Formula	Space group	Theory	Charge-current spin polarization P_j (majority spin positive) [%]	RMS Fermi velocity v_F,rms [10⁵ m/s]	Minimum plasma frequency over all directions [eV]	ρλ product [10⁻¹⁶ Ω m²]	Best-axis ρλ product [10⁻¹⁶ Ω m²]	ρ × λ (worst-case axis) [10⁻¹⁶ Ω m²]
C49 hafnium disilicide	Cmcm	r²SCAN+rVV10	0.00	6.71	2.65	23.1	16.7	41.2